Computed values

formula, case, method, remark, result
a-Si3N4 surface bearing 4.3 NH2 groups and 4.3 NH groups per nm², "methanesulfonic acid adsorbed, cell footprint 1.16 nm²", transition-state theory on r²SCAN+rVV10, not checked against measurements; one patch of a glass that a learned potential made; the slab has a lower form, "Arrhenius E_des for intact molecular desorption at 250 °C 1.05 eV; log10 of the pre-exponential for desorption of the adsorbed molecule without reaction, in s⁻¹, at 250 °C 17.5; common logarithm of k_des in s⁻¹ for the molecularly adsorbed species leaving intact at 150 °C 4.9; common logarithm of k_des in s⁻¹ for the molecularly adsorbed species leaving intact at 250 °C 7.3; common logarithm of k_des in s⁻¹ for the molecularly adsorbed species leaving intact at 350 °C 9.0; common logarithm of k_des in s⁻¹ for the molecularly adsorbed species leaving intact at 450 °C 10.1"
pristine TiN(100), "bis(cyclopentadienyl)dihydridomolybdenum adsorbed, cell footprint 1.16 nm²", transition-state theory on rev-vdW-DF2//r²SCAN+rVV10, not checked against measurements; crowded by its periodic images; the adsorbed molecule has a nearly broken bond, Arrhenius E_des for intact molecular desorption at 250 °C 1.79 eV; common logarithm of k_des in s⁻¹ for the molecularly adsorbed species leaving intact at 150 °C -3.4; common logarithm of k_des in s⁻¹ for the molecularly adsorbed species leaving intact at 250 °C 0.7; common logarithm of k_des in s⁻¹ for the molecularly adsorbed species leaving intact at 350 °C 3.5; common logarithm of k_des in s⁻¹ for the molecularly adsorbed species leaving intact at 450 °C 5.4